{"formula": "LaBiO3", "sg": "R3c, #161", "xc": "r2SCAN+rVV10", "average volume per atom [Å3/atom]": 16.6}